Calculated properties

At the r2SCAN level, Ti5GaSn3 (P63/mcm) shows an E_form of -0.49 eV per atom.
At the HSE06 level, Sr4V4O11 (Pm) shows an E_form of -2.85 eV per atom.